DFT results

Compound & Symmetry & Case & Functional & Remark & Result \\
\hline
m-zirconium oxide & - & pair made of a Nb-for-Zr substitution and an Y-for-Zr substitution, lowest-energy configuration for each charge state & DD-r2SCAN & the supercell may bias an open shell's anisotropy; not checked against measurements & P_min (q = -1, EF at VBM), lowest principal value of the elastic dipole tensor Pij (P > 0 for expansion) 3.1 eV; P2 (principal elastic dipole components ordered P1 ≤ P2 ≤ P3, positive = expansive), q = -1, EF = E_VBM 5.1 eV; largest principal value of the elastic dipole tensor in charge state -1 with the Fermi level at the VBM (positive for lattice expansion) 9.0 eV \\
HfZrO4 (hafnium zirconate) & Pc, #7 & pair made of a F-for-O substitution and a Ta-for-Hf substitution, ordered alloy, lowest-energy configuration for each charge state & DD-r2SCAN & not checked against measurements & P_min (q = -2, EF at VBM), lowest principal value of the elastic dipole tensor Pij (P > 0 for expansion) -5.9 eV; P2 (principal elastic dipole components ordered P1 ≤ P2 ≤ P3, positive = expansive), q = -2, EF = E_VBM 6.4 eV; largest principal value of the elastic dipole tensor in charge state -2 with the Fermi level at the VBM (positive for lattice expansion) 16.4 eV \\
hafnon (hafnium orthosilicate) & - & pair made of a N-for-O substitution and a P-for-Si substitution, lowest-energy configuration for each charge state & DFT (r2SCAN) & not checked against measurements & P_min (q = -2, EF at VBM), lowest principal value of the elastic dipole tensor Pij (P > 0 for expansion) 8.7 eV; P2 (principal elastic dipole components ordered P1 ≤ P2 ≤ P3, positive = expansive), q = -2, EF = E_VBM 9.5 eV; largest principal value of the elastic dipole tensor in charge state -2 with the Fermi level at the VBM (positive for lattice expansion) 22.2 eV \\
baddeleyite-type hafnium dioxide & - & pair made of a S-for-O substitution and a native O interstitial, lowest-energy configuration for each charge state & DD-r2SCAN & not checked against measurements & P_min (q = -2, EF at VBM), lowest principal value of the elastic dipole tensor Pij (P > 0 for expansion) 4.7 eV; P2 (principal elastic dipole components ordered P1 ≤ P2 ≤ P3, positive = expansive), q = -2, EF = E_VBM 14.5 eV; largest principal value of the elastic dipole tensor in charge state -2 with the Fermi level at the VBM (positive for lattice expansion) 26.2 eV \\
CuAu-I ordered InGaAs2 & P-4m2 & C on As's site next to C on As's site, an ordered alloy, in its lowest form at each charge & hybrid DFT (HSE06) & the pair may not be bound; not checked against measurements & P_min (q = -2, EF at VBM), lowest principal value of the elastic dipole tensor Pij (P > 0 for expansion) -26.2 eV; P2 (principal elastic dipole components ordered P1 ≤ P2 ≤ P3, positive = expansive), q = -2, EF = E_VBM -24.1 eV; largest principal value of the elastic dipole tensor in charge state -2 with the Fermi level at the VBM (positive for lattice expansion) -19.3 eV \\
sapphire (aluminium oxide) & - & pair made of a Hf-for-Al substitution and a Si-for-Al substitution, lowest-energy configuration for each charge state & DD-r2SCAN & not checked against measurements & P_min (q = -2, EF at VBM), lowest principal value of the elastic dipole tensor Pij (P > 0 for expansion) 16.6 eV; P2 (principal elastic dipole components ordered P1 ≤ P2 ≤ P3, positive = expansive), q = -2, EF = E_VBM 60.0 eV; largest principal value of the elastic dipole tensor in charge state -2 with the Fermi level at the VBM (positive for lattice expansion) 60.0 eV \\
cubic Y2O3 & Ia-3 & Zr on Y's site next to a vacancy of O, in its lowest form at each charge & DD-r2SCAN & the supercell may bias an open shell's anisotropy; not checked against measurements & lowest principal value of the force dipole tensor at defect charge q = 0 (positive when it dilates the crystal) -4.9 eV; middle principal value of the elastic dipole tensor Pij at q = 0 (positive = expands the crystal) -2.6 eV; P1 in the 0 charge state (elastic dipole principal values ordered P1 ≥ P2 ≥ P3, positive for dilatation of the crystal) -1.0 eV \\
sinoite (disilicon dinitride oxide) & - & interstitial C, in the lowest-lying minimum on its diffusion path & hybrid DFT (HSE06) & a rival form or path lies close; not checked against measurements & P_min (q = -2, EF at VBM), lowest principal value of the elastic dipole tensor Pij (P > 0 for expansion) 4.4 eV; P2 (principal elastic dipole components ordered P1 ≤ P2 ≤ P3, positive = expansive), q = -2, EF = E_VBM 11.7 eV; largest principal value of the elastic dipole tensor in charge state -2 with the Fermi level at the VBM (positive for lattice expansion) 16.9 eV \\
alpha-quartz SiO2 & P3221 & Hf on Si's site next to interstitial O, in its lowest form at each charge & hybrid DFT (HSE06) & the supercell may bias an open shell's anisotropy; not checked against measurements & P_min (q = -1, EF at VBM), lowest principal value of the elastic dipole tensor Pij (P > 0 for expansion) 1.8 eV; P2 (principal elastic dipole components ordered P1 ≤ P2 ≤ P3, positive = expansive), q = -1, EF = E_VBM 7.2 eV; largest principal value of the elastic dipole tensor in charge state -1 with the Fermi level at the VBM (positive for lattice expansion) 10.5 eV \\
zinc-blende GaAs & F-43m & interstitial Ir, in its lowest form at each charge & hybrid DFT (HSE06) & the spin is unsure & P_min (q = +1, EF at VBM), lowest principal value of the elastic dipole tensor Pij (P > 0 for expansion) 4.6 eV; P2 (principal elastic dipole components ordered P1 ≤ P2 ≤ P3, positive = expansive), q = +1, EF = E_VBM 6.8 eV; largest principal value of the elastic dipole tensor in charge state +1 with the Fermi level at the VBM (positive for lattice expansion) 14.6 eV \\
hexagonal gallium(III) nitride & - & pair made of a Ge-for-Ga substitution and a Mg-for-Ga substitution, lowest-energy configuration for each charge state & DD-r2SCAN & not checked against measurements & lowest principal value of the force dipole tensor at defect charge q = 0 (positive when it dilates the crystal) 1.0 eV; middle principal value of the elastic dipole tensor Pij at q = 0 (positive = expands the crystal) 2.1 eV; P1 in the 0 charge state (elastic dipole principal values ordered P1 ≥ P2 ≥ P3, positive for dilatation of the crystal) 3.0 eV \\
beta-Ga2O3 & C2/m & Be on Ga's site next to interstitial H, in its lowest form at each charge & DFT (r2SCAN) & the supercell may bias an open shell's anisotropy; not checked against measurements & P_min (q = +1, EF at VBM), lowest principal value of the elastic dipole tensor Pij (P > 0 for expansion) -10.4 eV; P2 (principal elastic dipole components ordered P1 ≤ P2 ≤ P3, positive = expansive), q = +1, EF = E_VBM -6.4 eV; largest principal value of the elastic dipole tensor in charge state +1 with the Fermi level at the VBM (positive for lattice expansion) -1.2 eV \\
A-lanthanum(III) oxide & - & pair made of an Al-for-La substitution and a Zr-for-La substitution, lowest-energy configuration for each charge state & DFT (r2SCAN) & not checked against measurements & P_min (q = -1, EF at VBM), lowest principal value of the elastic dipole tensor Pij (P > 0 for expansion) -14.2 eV; P2 (principal elastic dipole components ordered P1 ≤ P2 ≤ P3, positive = expansive), q = -1, EF = E_VBM -8.2 eV; largest principal value of the elastic dipole tensor in charge state -1 with the Fermi level at the VBM (positive for lattice expansion) -2.3 eV \\
C & Fd-3m & Al on C's site next to Mg on C's site, in its lowest form at each charge & DD-r2SCAN & - & P_min (q = +1, EF at VBM), lowest principal value of the elastic dipole tensor Pij (P > 0 for expansion) 34.3 eV; P2 (principal elastic dipole components ordered P1 ≤ P2 ≤ P3, positive = expansive), q = +1, EF = E_VBM 56.5 eV; largest principal value of the elastic dipole tensor in charge state +1 with the Fermi level at the VBM (positive for lattice expansion) 56.5 eV \\
4H-carborundum & - & pair made of a Mg-for-Si substitution and a Si-on-C antisite defect, lowest-energy configuration for each charge state & DD-r2SCAN & not checked against measurements & P_min (q = -1, EF at VBM), lowest principal value of the elastic dipole tensor Pij (P > 0 for expansion) 17.3 eV; P2 (principal elastic dipole components ordered P1 ≤ P2 ≤ P3, positive = expansive), q = -1, EF = E_VBM 35.9 eV; largest principal value of the elastic dipole tensor in charge state -1 with the Fermi level at the VBM (positive for lattice expansion) 35.9 eV \\
c-indium sesquioxide & - & pair made of a Ga-for-In substitution and a N-for-O substitution, lowest-energy configuration for each charge state & hybrid DFT (HSE06) & not checked against measurements & P_min (q = +1, EF at VBM), lowest principal value of the elastic dipole tensor Pij (P > 0 for expansion) -12.9 eV; P2 (principal elastic dipole components ordered P1 ≤ P2 ≤ P3, positive = expansive), q = +1, EF = E_VBM -4.1 eV; largest principal value of the elastic dipole tensor in charge state +1 with the Fermi level at the VBM (positive for lattice expansion) 3.7 eV \\